DFT results

AmCm(PO4)2 (space group I-4m2); DFT-r2SCAN; M_tot: 1 μB per formula unit; magnetisation μ0M: 0.075 T
Cm2Rh3Cu (space group R-3m, rhombohedral); DFT-r2SCAN; M_tot: 0.00 μB per formula unit
MgCoCm2O6 (space group P2_1/c, monoclinic); r2SCAN+U; M_tot: 0.00 μB per formula unit
CmMo2O7F (space group P2/c); DFT-r2SCAN; M_tot: 0.00 μB per formula unit
Ra2Cu2CmNbO8 (space group P4/mmm); DFT-r2SCAN; M_tot: 0.00 μB per formula unit
CsCmO3 (space group Pm-3m, cubic); DFT-r2SCAN; M_tot: 5 μB per formula unit; magnetisation μ0M: 0.69 T; spin polarization at the Fermi level: 100 %
K8CmO6 (space group R-3); DFT-r2SCAN; M_tot: 6 μB per formula unit; magnetisation μ0M: 0.25 T
Cm3SbO7 (space group Cmcm, orthorhombic); DFT-r2SCAN; M_tot: 0.00 μB per formula unit
GdCmZr2O7 (space group Imma, orthorhombic); DFT-r2SCAN; M_tot: 0.00 μB per formula unit
MnAlCm3S7 (space group P6_3, hexagonal); DFT-r2SCAN; M_tot: 0.00 μB per formula unit
CsCm2F8 (space group C2/m, monoclinic); DFT-r2SCAN; M_tot: 13 μB per formula unit; magnetisation μ0M: 0.85 T; spin polarization at the Fermi level: 100 %
GdCm(PO4)2 (space group I-4m2); DFT-r2SCAN; M_tot: 0.00 μB per formula unit
Tl5CmS4 (space group C2/m, monoclinic); r2SCAN+rVV10; M_tot: 0.00 μB per formula unit
BaCm2Si3O10 (space group P2_1/m, monoclinic); DFT-r2SCAN; M_tot: 0.00 μB per formula unit
Ba2Cu2Cm2Ti2O11 (space group P4/mmm, tetragonal); r2SCAN+U; M_tot: 0.00 μB per formula unit
LiCmTi2O6 (space group Pmc2_1, orthorhombic); DFT-r2SCAN; M_tot: 0.00 μB per formula unit
KCmW2O8 (space group C2/c, monoclinic); DFT-r2SCAN; M_tot: 0.00 μB per formula unit
NiCm2SnO6 (space group P21/c); r2SCAN+U; M_tot: 0.00 μB per formula unit
MgNiCm2O6 (space group R-3); r2SCAN+U; M_tot: 0.00 μB per formula unit
Sr3Co2CmO8 (space group Cm, monoclinic); r2SCAN+U; M_tot: 10 μB per formula unit; magnetisation μ0M: 0.65 T; spin polarization at the Fermi level: 100 %
CmTc2O8 (space group P-3m1, trigonal); r2SCAN+rVV10; M_tot: 8 μB per formula unit; magnetisation μ0M: 0.56 T; spin polarization at the Fermi level: 98 %
La6CmO12 (space group R-3); DFT-r2SCAN; M_tot: 4 μB per formula unit; magnetisation μ0M: 0.15 T
RbMnCmWO6 (space group P2_1, monoclinic); r2SCAN+U; M_tot: 2 μB per formula unit; magnetisation μ0M: 0.16 T
BaCmCl5 (space group C2/c); r2SCAN+rVV10; M_tot: 7 μB per formula unit; magnetisation μ0M: 0.45 T
LiCmSe2 (space group I4_1/amd, tetragonal); DFT-r2SCAN; M_tot: 0.00 μB per formula unit
FrCdCmSe3 (space group Cmcm, orthorhombic); r2SCAN+rVV10; M_tot: 0.00 μB per formula unit
Cm4BCl5 (space group C2/m, monoclinic); r2SCAN+rVV10; M_tot: 0.00 μB per formula unit
SrCm2F8 (space group C2/m, monoclinic); DFT-r2SCAN; M_tot: 0.00 μB per formula unit
KNaCmTaO5 (space group P4/nmm, tetragonal); DFT-r2SCAN; M_tot: 0.00 μB per formula unit
CrCm6Si2S14 (space group P3, trigonal); DFT-r2SCAN; M_tot: 0.00 μB per formula unit
CmSCl (space group P2_1/c, monoclinic); r2SCAN+rVV10; M_tot: 0.00 μB per formula unit
MgPdCm2O6 (space group P2_1/c, monoclinic); DFT-r2SCAN; M_tot: 0.00 μB per formula unit